Computed values

formula & system & functional & remark & quadrupole coupling C_Q of ¹⁷O [MHz] \\
\hline
amorphous InGaZnO4 with a low mass density of 4.75 g cm⁻³ & O atom (bonded to 1 In, 1 Ga and 1 Zn; 2.80 Å from the defect) at an O vacancy holding one H (charge -1; as H on metal; the missing O was bonded to 2 In and 1 Ga; nearest metals Ga at 1.9 Å, In at 2.0 Å, In at 3.1 Å, Zn at 3.1 Å and In at 3.8 Å) & LAK on r2SCAN geometries & such values missed their lab check; a learned potential made the glass; it may ionize in a larger cell; metals trap two of the electrons, and in HSE06 such forms are almost never as stable as charge +1 & 4.27 \\